DFT results

Task: estimate the HSE06 + one-dimensional multiphonon theory result for Sn<sub>Hf</sub> in baddeleyite-type HfO<sub>2</sub> (total spin moment of 0 μB in the 0 charge state and 1 μB in the -1 charge state) (remark: one charge is never the lowest (negative U); from an extrapolated curve; near or past the s-wave limit, so it only shows fast capture; such values missed their lab check badly, and real capture can be far faster).
Answer: direct nonradiative multiphonon electron capture cross section at T = 300 K, initial charge state 0 5.3e-14 cm², direct nonradiative multiphonon electron capture cross section at T = 150 K, initial charge state 0 8.1e-14 cm², direct nonradiative multiphonon electron capture cross section at T = 450 K, initial charge state 0 4e-14 cm², C<sub>n</sub> (300 K, direct multiphonon capture, defect charge q = 0 before capture) 5e-07 cm³/s and thermal activation energy of σ<sub>n</sub> near 300 K, electron capture at q = 0 -0.02 eV

Q: What does HISS + one-dimensional multiphonon theory with HSE06 coupling give for Pt on Ga's site in wurtzite GaN (P63mc) (net spin 3 μB at charge 0 and 2 μB at charge -1) (remark: the carrier changes its orbital on the way; from an extrapolated curve; such values missed their lab check badly, and real capture can be far faster)?
A: The direct nonradiative multiphonon electron capture cross section at T = 300 K, initial charge state 0 is 3.1e-17 cm².

Task: estimate the HISS + one-dimensional multiphonon theory with HSE06 coupling result for a vacancy of N in beta-Si3N4 (P63/m) (on the N site with 3 Si neighbours at a mean 1.74 Å, net spin 1 μB at charge 0 and 0 μB at charge -1, in a metastable form at charge 0) (remark: from an extrapolated curve; other routes probably dominate; such values missed their lab check badly, and real capture can be far faster).
Answer: direct nonradiative multiphonon electron capture cross section at T = 300 K, initial charge state 0 5.2e-24 cm²

Q: What does DD-r2SCAN + one-dimensional multiphonon theory with HSE06 coupling give for the (V<sub>In</sub>–V<sub>O</sub>) defect complex in ZnGaInO<sub>4</sub> (#10) (ordered cations, In-site coordination 6 O (2.19 Å mean) and O-site coordination 3 In + 1 Zn (2.12 Å mean), magnetic moment 1 μB at charge 0 and 0 μB at charge -1) (remark: such values missed their lab check badly, and real capture can be far faster)?
A: The direct nonradiative multiphonon electron capture cross section at T = 300 K, initial charge state 0 is 4.2e-18 cm².

Q: What does DD-r2SCAN + one-dimensional multiphonon theory with HSE06 coupling give for the (C<sub>Si</sub>–H<sub>i</sub>) defect complex in 4H-SiC (Si_h site, net magnetic moment 0 μB at q = +1 and 1 μB at q = 0, not the lowest-energy form but a metastable one at q = +1) (remark: other routes probably dominate; such values missed their lab check badly, and real capture can be far faster)?
A: The direct nonradiative multiphonon electron capture cross section at T = 300 K, initial charge state +1 is 5.6e-23 cm² and the σ<sub>p</sub>(T = 300 K) for direct multiphonon capture of a hole at a defect of charge 0 is 4.3e-21 cm².

Q: What does HISS + one-dimensional multiphonon theory with HSE06 coupling give for C<sub>i</sub> in β-Ga<sub>2</sub>O<sub>3</sub> (#12) (total spin moment of 1 μB in the -1 charge state and 0 μB in the -2 charge state) (remark: depends on where the coupling is taken; such values missed their lab check badly, and real capture can be far faster)?
A: The direct nonradiative multiphonon electron capture cross section at T = 300 K, initial charge state -1 is 4.8e-21 cm².

Task: estimate the HSE06 + one-dimensional multiphonon theory result for S on O's site next to a vacancy of O in α-quartz SiO2 (P3221) (net spin 1 μB at charge +1 and 0 μB at charge 0, in a metastable form at charge +1) (remark: one charge is never the lowest (negative U); depends on where the coupling is taken; such values missed their lab check badly, and real capture can be far faster).
Answer: σ<sub>p</sub>(T = 300 K) for direct multiphonon capture of a hole at a defect of charge 0 6.5e-16 cm², σ<sub>p</sub>(T = 150 K) for direct multiphonon capture of a hole at a defect of charge 0 7.4e-16 cm², σ<sub>p</sub>(T = 450 K) for direct multiphonon capture of a hole at a defect of charge 0 7e-16 cm², C<sub>p</sub> (300 K, direct multiphonon capture, defect charge q = 0 before capture) 3.7e-09 cm³/s and E<sub>a</sub> of the hole-capture cross-section σ<sub>p</sub>(T) around 300 K (initial charge state q = 0) 0.00 eV